Formula	Space group	Theory	Result
Pt₂SrO₄	I4₁/a	r²SCAN	average Bader volume of Sr 15.8 Å³; average Bader volume of Pt 15.4 Å³; average Bader volume of O 11.7 Å³
Rb2Sc(IO3)6	R-3	r²SCAN	average Bader volume of Rb 25.1 Å³; average Bader volume of Sc 8.3 Å³; average Bader volume of I 16.8 Å³; average Bader volume of O 15.9 Å³
Ga₂PdRh₄Sc	P4/mmm	r²SCAN	average Bader volume of Sc 9.2 Å³; average Bader volume of Rh 16.9 Å³; average Bader volume of Pd 14.5 Å³; average Bader volume of Ga 12.1 Å³
Pt5Ga3	Pbam	r²SCAN	average Bader volume of Pt 17.6 Å³; average Bader volume of Ga 10.3 Å³
V₂RhS₆	C2/m	r2SCAN+rVV10	average Bader volume of Rh 15.9 Å³; average Bader volume of V 8.2 Å³; average Bader volume of S 20.5 Å³
TbTe3	Cmcm	r2SCAN+rVV10	average Bader volume of Tb 17.8 Å³; average Bader volume of Te 34.0 Å³
ErHoO₂Se	P2₁/m	r²SCAN	average Bader volume of Ho 14.3 Å³; average Bader volume of Er 14.0 Å³; average Bader volume of O 13.0 Å³; average Bader volume of Se 35.7 Å³
Ti12PtIn3	P4/mmm	r²SCAN	average Bader volume of Ti 14.6 Å³; average Bader volume of Pt 28.5 Å³; average Bader volume of In 28.3 Å³
CoFeLaP₂	I4̄m2	r²SCAN	average Bader volume of La 20.9 Å³; average Bader volume of Fe 11.0 Å³; average Bader volume of Co 11.3 Å³; average Bader volume of P 17.9 Å³
ZnYCl₅	C2/c	r2SCAN+rVV10	average Bader volume of Y 14.0 Å³; average Bader volume of Zn 11.9 Å³; average Bader volume of Cl 31.8 Å³
Na2SrUS4	I-4m2	r²SCAN	average Bader volume of Na 9.7 Å³; average Bader volume of Sr 18.0 Å³; average Bader volume of U 20.5 Å³; average Bader volume of S 34.7 Å³
Cu₂NiCa₂	Immm	r²SCAN	average Bader volume of Ca 14.8 Å³; average Bader volume of Ni 23.4 Å³; average Bader volume of Cu 21.3 Å³
CuSrP₂	Fmm2	r²SCAN	average Bader volume of Sr 18.4 Å³; average Bader volume of Cu 12.4 Å³; average Bader volume of P 24.4 Å³
SnSr₄P	P4/mmm	r²SCAN	average Bader volume of Sr 24.5 Å³; average Bader volume of Sn 72.5 Å³; average Bader volume of P 52.0 Å³
TbNiZn	P-62m	r²SCAN	average Bader volume of Tb 17.1 Å³; average Bader volume of Ni 18.3 Å³; average Bader volume of Zn 17.2 Å³
C₁₂H₁₇NO₇	C2	r2SCAN+rVV10	average Bader volume of C 6.7 Å³; average Bader volume of H 6.1 Å³; average Bader volume of O 15.0 Å³; average Bader volume of N 14.5 Å³
BaGeF	R3̄m	r²SCAN	average Bader volume of Ba 26.3 Å³; average Bader volume of Ge 28.8 Å³; average Bader volume of F 16.4 Å³
UPa₃Cs₄S₁₂	Im3̄m	r2SCAN+rVV10	average Bader volume of Cs 34.9 Å³; average Bader volume of Pa 18.7 Å³; average Bader volume of U 18.5 Å³; average Bader volume of S 30.5 Å³
Ca6Pd5Ag	Cmmm	r²SCAN	average Bader volume of Ca 13.7 Å³; average Bader volume of Pd 30.5 Å³; average Bader volume of Ag 29.5 Å³
GaCuNiSr	R3m	r²SCAN	average Bader volume of Sr 21.1 Å³; average Bader volume of Ni 19.2 Å³; average Bader volume of Cu 18.9 Å³; average Bader volume of Ga 20.8 Å³
URb₂Br₆	P2₁/c	r2SCAN+U	average Bader volume of Rb 29.9 Å³; average Bader volume of U 20.0 Å³; average Bader volume of Br 43.5 Å³
Mn₂RbCs₂Br₇	I4/mmm	r2SCAN+U+rVV10	average Bader volume of Cs 38.7 Å³; average Bader volume of Rb 29.0 Å³; average Bader volume of Mn 12.1 Å³; average Bader volume of Br 37.7 Å³
InZn₄Ag₈	C2/m	r²SCAN	average Bader volume of Ag 17.8 Å³; average Bader volume of Zn 13.9 Å³; average Bader volume of In 18.8 Å³
ZnMg₂La	Cmcm	r²SCAN	average Bader volume of La 28.6 Å³; average Bader volume of Mg 14.3 Å³; average Bader volume of Zn 41.8 Å³
C₁₀H₁₂Br₄O	P2₁	r2SCAN+rVV10	average Bader volume of C 8.0 Å³; average Bader volume of H 6.1 Å³; average Bader volume of O 15.5 Å³; average Bader volume of Br 34.7 Å³
CsAuSe2S	C2/c	r2SCAN+rVV10	average Bader volume of Cs 37.1 Å³; average Bader volume of Au 28.6 Å³; average Bader volume of Se 29.0 Å³; average Bader volume of S 27.1 Å³
RhFe₂Ti	F4̄3m	r²SCAN	average Bader volume of Ti 9.2 Å³; average Bader volume of Fe 12.6 Å³; average Bader volume of Rh 18.5 Å³
BaSrCd2O2S2	P3m1	r²SCAN	average Bader volume of Ba 26.2 Å³; average Bader volume of Sr 18.9 Å³; average Bader volume of Cd 20.1 Å³; average Bader volume of O 18.6 Å³; average Bader volume of S 29.7 Å³
Nb2GaSb3	P-4m2	r²SCAN	average Bader volume of Nb 16.1 Å³; average Bader volume of Ga 16.4 Å³; average Bader volume of Sb 24.8 Å³
Cs2YGaCl6	P21/c	r2SCAN+rVV10	average Bader volume of Cs 40.1 Å³; average Bader volume of Y 13.7 Å³; average Bader volume of Ga 21.7 Å³; average Bader volume of Cl 34.9 Å³
BiMg₂Sc	P4/mmm	r²SCAN	average Bader volume of Sc 15.7 Å³; average Bader volume of Mg 15.1 Å³; average Bader volume of Bi 47.5 Å³
C₁₆H₂₈Cu₄I₄N₄O₂S₂	P1̄	r2SCAN+rVV10	average Bader volume of N 14.9 Å³; average Bader volume of H 6.3 Å³; average Bader volume of Cu 14.1 Å³; average Bader volume of C 8.6 Å³; average Bader volume of O 16.7 Å³; average Bader volume of S 17.8 Å³